Calculated properties

crystal	symmetry	case	method	theoretical electronic band gap [eV]
ScZnGaO4	R3m	on the lattice of ScZnAlO4	PBEsol	2.50
TiTaNbAl9	Fmm2	+4.5% shear strain between [001] and [010]	WC	0.00